First-principles data

r²SCAN+rVV10 gives trigonal AgTa2S4 (P3m1, #156) a width of hyperbolic range of 0.44 eV and a mean interband ε2 from 800 to 2500 nm of 1.0. r2SCAN meta-GGA predicts that tetragonal BaCa2Au2 (I4/mmm, #139) has a width of hyperbolic range of 0.00 eV and a mean interband ε2 from 800 to 2500 nm of 35. r2SCAN meta-GGA gives orthorhombic Y2In3Ge3 (Pmmm, #47) a width of hyperbolic range of 0.00 eV and a mean interband ε2 from 800 to 2500 nm of 46. r2SCAN meta-GGA predicts that orthorhombic Y2MgNi2 (Cmmm, #65) has a width of hyperbolic range of 0.00 eV and a mean interband ε2 from 800 to 2500 nm of 36. r2SCAN meta-GGA predicts that tetragonal ZrRhIr2 (P4/mmm, #123) has a width of hyperbolic range of 0.00 eV and a mean interband ε2 from 800 to 2500 nm of 39. r2SCAN meta-GGA predicts that monoclinic Ta2WMo6 (C2/m, #12) has a width of hyperbolic range of 0.00 eV and a mean interband ε2 from 800 to 2500 nm of 35. r2SCAN meta-GGA predicts that orthorhombic SrAuGa4 (Cmcm, #63) has a width of hyperbolic range of 0.00 eV and a mean interband ε2 from 800 to 2500 nm of 61. r2SCAN meta-GGA gives tetragonal CrFeNi (I4mm, #107) a width of hyperbolic range of 0.00 eV and a mean interband ε2 from 800 to 2500 nm of 38. r2SCAN meta-GGA predicts that orthorhombic NiCu2 (Pnma, #62) has a width of hyperbolic range of 0.00 eV and a mean interband ε2 from 800 to 2500 nm of 53. r2SCAN meta-GGA predicts that monoclinic Y3Pd2Ga4 (C2/m, #12) has a width of hyperbolic range of 0.00 eV and a mean interband ε2 from 800 to 2500 nm of 38. r2SCAN meta-GGA predicts that hexagonal La3Mg3Ir2In (P-62m, #189) has a width of hyperbolic range of 0.00 eV and a mean interband ε2 from 800 to 2500 nm of 36. r2SCAN meta-GGA gives monoclinic Sc3Ga2Al4 (C2/m, #12) a width of hyperbolic range of 0.00 eV and a mean interband ε2 from 800 to 2500 nm of 28. r2SCAN meta-GGA predicts that tetragonal Y5Rh2Cu (I4/mcm, #140) has a width of hyperbolic range of 0.00 eV and a mean interband ε2 from 800 to 2500 nm of 42. r2SCAN meta-GGA gives tetragonal TiNi4Pt3 (I4/mmm, #139) a width of hyperbolic range of 0.00 eV and a mean interband ε2 from 800 to 2500 nm of 73. r2SCAN meta-GGA predicts that orthorhombic Y6Ir5Zn (Immm, #71) has a width of hyperbolic range of 0.00 eV and a mean interband ε2 from 800 to 2500 nm of 51. r2SCAN meta-GGA gives Ca2ZnAl2 (C2/m) a width of hyperbolic range of 0.00 eV and a mean interband ε2 from 800 to 2500 nm of 31. r2SCAN meta-GGA predicts that rhombohedral MgGa12Al6 (R-3, #148) has a width of hyperbolic range of 0.00 eV and a mean interband ε2 from 800 to 2500 nm of 118. r2SCAN meta-GGA predicts that AgAu5Ga2 (Immm) has a width of hyperbolic range of 0.00 eV and a mean interband ε2 from 800 to 2500 nm of 36. r2SCAN meta-GGA gives monoclinic La2WMoC3 (Cm, #8) a width of hyperbolic range of 0.00 eV and a mean interband ε2 from 800 to 2500 nm of 33. r2SCAN meta-GGA predicts that Sc2Rh2Au (P4/mbm) has a width of hyperbolic range of 0.00 eV and a mean interband ε2 from 800 to 2500 nm of 40. r2SCAN meta-GGA predicts that YAu3 (Pmmn) has a width of hyperbolic range of 0.00 eV and a mean interband ε2 from 800 to 2500 nm of 45. r2SCAN meta-GGA gives hexagonal Ca2PdGa3 (P6_3/mmc, #194) a width of hyperbolic range of 0.00 eV and a mean interband ε2 from 800 to 2500 nm of 36. r2SCAN meta-GGA predicts that tetragonal ordered Ba0.5Sr0.5Zn (P4/mmm, #123) has a width of hyperbolic range of 0.00 eV and a mean interband ε2 from 800 to 2500 nm of 28. r2SCAN meta-GGA predicts that Sr2AgGa4Sn3 (P-4m2) has a width of hyperbolic range of 0.21 eV and a mean interband ε2 from 800 to 2500 nm of 33.